{"compound": "Ti5Si3", "space_group": "P6_3/mcm", "system": "He_{i} diffusion", "method": "RPBE on rescaled r2SCAN geometries", "remark": "not checked against measurements", "migration energy E_m along [001] excluding zero-point energy [eV]": 0.33, "activation energy for migration parallel to [001] including r2SCAN zero-point energy [eV]": 0.27}